Simulation summary

r²SCAN gives the (211) surface of V3W (space group Fm-3m) a surface energy σ of 2.93 J/m2. r²SCAN predicts that the (10-10) facet of Ca3Si2O4(CN2)3 (space group P-31m) has a surface energy σ of 0.49 J/m2. r²SCAN gives the (01-12) surface of Tl4(TeO3)3 (space group R3) a surface energy σ of 0.27 J/m2. r2SCAN+rVV10 gives the (103) surface of CuBe2BSe4 (space group I-42m) a surface energy σ of 0.81 J/m2. r2SCAN+U gives the (201) facet of Mg2MnNb2O8 (space group C2/c) a surface energy σ of 1.14 J/m2. r²SCAN predicts that the (110) facet of CaTa3ON5 (space group Cmcm) has a surface energy σ of 1.08 J/m2. r²SCAN predicts that the (100) facet of Si2ON2 (space group Imm2) has a surface energy σ of 1.89 J/m2. r2SCAN+rVV10 predicts that the (311) facet of spinel MgRh2O4 has a surface energy σ of 2.16 J/m2. r2SCAN+rVV10 predicts that the (10-11) facet of Cd6InSb4I3 (space group R3) has a surface energy σ of 0.37 J/m2. r2SCAN+rVV10 predicts that the (100) facet of KNaLi2Mg2Si2S8 (space group Pca21) (remark: perhaps lowered by a distortion) has a surface energy σ of 0.53 J/m2. r²SCAN predicts that the (110) surface of FeCo6Cu (space group Fm-3m) has a surface energy σ of 2.51 J/m2. r²SCAN gives the (001) facet of Sr2PbTiO6 (space group P21/c) a surface energy σ of 0.95 J/m2. r²SCAN predicts that the (10-10) facet of Zr3BSe2 (space group P63/mmc) has a surface energy σ of 1.58 J/m2. r2SCAN+rVV10 predicts that the (110) facet of MnTaTe (space group F-43m) (ISPIN = 1) has a surface energy σ of 2.16 J/m2. r2SCAN+rVV10 gives the (010) surface of HfTaWSb (space group Cmcm) a surface energy σ of 1.25 J/m2. r²SCAN predicts that the (100) facet of Zn2Si5O12 (space group P212121) has a surface energy σ of 0.94 J/m2.